Calculated properties

Crystal & Symmetry & Case & Functional & Remark & Result \\
\hline
niobium monophosphide & I4$_{1}$md & freestanding (112) thin film (t = 0.66 nm), 6-atomic-layer slab, asymmetric termination, ordered Cl adsorption on the Nb-terminated top side at a coverage of 3.4 × 10¹⁴ atoms/cm² & RPBE on rescaled r2SCAN geometries & not checked against measurements & chlorine adsorption energy ΔE$_{ads}$ per adatom (referenced to ½ Cl$_{2}$, negative if favorable, without zero-point correction) -2.87 eV \\
zinc-blende SiGe & - & Sb dopant on a Si site paired with a B dopant on a Si site (Sb$_{\mathrm{Si}}$–B$_{\mathrm{Si}}$), an ordered alloy, charge 0, atom: B with 4 Ge at 2.12 to 2.14 Å, part of the defect & PBEsol ΔSCF on r2SCAN geometries & such values missed their lab check, which had only other elements; one k-point can split like atoms by about 0.3 eV & ΔE$_{B}$(B 1s) relative to B_Ge (q = -1) 0.66 eV \\
zinc-blende ZnSe & F-43m & Ga on Zn's site, charge +1, no free-carrier scattering, 1e20 defects/cm³ & PBEsol (partly with r2SCAN force constants) + T-matrix and Boltzmann transport & the same calculation in r2SCAN missed its lab check on dopants that give free carriers; the defect's scattering is probably a little low & average phonon-defect scattering rate at 0.5 THz 0.0088 ns⁻¹; average phonon-defect scattering rate at 1 THz 0.13 ns⁻¹; average phonon-defect scattering rate at 1.5 THz 1.9 ns⁻¹; average phonon-defect scattering rate at 2 THz 19 ns⁻¹; average phonon-defect scattering rate at 3 THz 21 ns⁻¹ \\
Zn-on-Hf substitutional defect near the amorphous HfO$_{2}$/amorphous InGa$_{3}$Zn$_{2}$O$_{8}$ heterointerface & - & a-InGa$_{3}$Zn$_{2}$O$_{8}$ side, 0.1 Å from interface 1, site with 6 O nearest neighbors & TASK & one site in one model; shallow levels aren't counted; includes a wider rearrangement of the stack; its depth differs with its charge & stable charge state at the a-InGa$_{3}$Zn$_{2}$O$_{8}$ VBM 1 e; charge state of lowest formation energy at the conduction band minimum of amorphous InGa$_{3}$Zn$_{2}$O$_{8}$ -2 e \\
gaseous Si(CF3)F2 & - & name: difluoro(trifluoromethyl)silicon & binary-encounter-Bethe (BEB) theory on G0W0 levels//ωB97X-D3(BJ) & not checked against measurements & Maxwellian electron-impact ionization rate coefficient at T$_{e}$ = 2 eV 5.4e-17 m³/s; Maxwellian electron-impact ionization rate coefficient at T$_{e}$ = 3 eV 5.9e-16 m³/s; Maxwellian electron-impact ionization rate coefficient at T$_{e}$ = 5 eV 5.5e-15 m³/s; Maxwellian electron-impact ionization rate coefficient at T$_{e}$ = 10 eV 4.1e-14 m³/s \\
wurtzite AlN & P63mc & O on N's site next to Zn on Al's site, charge +1, spin 1/2, about Cs symmetry, nucleus: N with 3 Al at 1.86 to 1.90 Å and 1 Zn at 1.92 Å, 3.26 Å from the atom with the most spin, mean of 2 alike & hybrid DFT (HSE06) & - & isotropic ¹⁴N hfcc 3.17 MHz; dipolar hyperfine coupling T of ¹⁴N (A∥ = A$_{iso}$ + 2T) 5.31 MHz; quadrupolar coupling constant C$_{Q}$ for nitrogen-14 1.48 MHz; asymmetry parameter η 0.25; site spin magnetisation (Voronoi-cell integration) 0.100 electrons; integrated s spin density inside the atomic PAW sphere 0.003 electrons \\
Ru(hfac)2(CO)2 adsorbed on Ru(0001) precovered with 23.9 B per nm² & - & 1.59 nm² cell, hfac: hexafluoroacetylacetonate & rev-vdW-DF2 & this method missed its lab check on clean surfaces; the search may have missed a lower arrangement of the layer; the clean surface was searched harder than the layer & ΔE$_{ads}$ relative to the clean surface (positive = weaker adsorption) 2.15 eV \\
clean iridium (111) surface & - & ordered monolayer of the phosphonic acid C2H7O3P (R-PO(OH)2 → RPO3H* + ½ H2, R = ethyl), 5.24 × 10¹⁴ molecules/cm², 1 per cell & rev-vdW-DF2 & - & mean molecule–substrate bond count 2 per molecule; bond length ⟨r(O_mol–Ir_surf)⟩ 2.16 angstrom \\